DFT results

Calculations on Li_Ga-Mn_Ga in wurtzite GaN (charge +1, spin 1/2, about Cs symmetry, nucleus: Ga with 4 N at 1.93 to 2.02 Å, 3.2 Å from the atom with the most spin, mean of 2 alike) with PBEsol on HSE06 geometries (remark: the ground state is unsure; may not be the lowest state of this charge; may be spin-contaminated) yield a ⁶⁹Ga quadrupole coupling constant of 20.5 MHz and a local spin population from Voronoi analysis of 0.010 electrons.